DFT results

derived from G₀W₀@r2SCAN (with r2SCAN's spin-orbit coupling added) gives As2 Cd1 Li4 (Pmm2, #25) a calculated mismatch between 2.3 eV and the gap by G0W0 with spin-orbit coupling of 0.65 eV.